We ran DFT-r2SCAN on NaLi2Au [No. 225] and found that its formation energy is -0.30 eV/atom.
We ran DFT-r2SCAN on IrPS [P21/c] and found that its formation energy is -0.67 eV/atom.